{"compound": "amorphous oxide with a metal composition of In:Ga:Zn = 1:4:1", "system": "O atom (bonded to 2 In and 2 Ga; to 1 In and 2 Ga without the defect; 3.20 Å from the defect) at interstitial H (charge +1; as a hydroxyl; nearest metals Zn at 2.4 Å, In at 2.7 Å, In at 2.8 Å, Zn at 2.9 Å and Ga at 3.2 Å)", "method": "r²SCAN", "remark": "such values missed their lab check; a learned potential made the glass", "quadrupole coupling C_Q of ¹⁷O [MHz]": 2.55, "field-gradient asymmetry η": 0.73}
{"compound": "In-Ga-O in the amorphous phase (In:Ga at. ratio 1:2)", "system": "O atom (bonded to 1 In and 2 Ga; 3.80 Å from the defect) at an O vacancy with one H 3.6 Å away (charge -1; as H on metal; the missing O was bonded to 1 In and 2 Ga; the metals nearest to the vacant site are In at 1.5 Å, Ga at 1.7 Å, In at 2.5 Å, Ga at 3.0 Å and Ga at 3.3 Å)", "method": "LAK on r2SCAN geometries", "remark": "such values missed their lab check; a learned potential made the glass; metals trap two of the electrons, and in HSE06 such forms are almost never as stable as charge +1", "quadrupole coupling C_Q of ¹⁷O [MHz]": 4.38}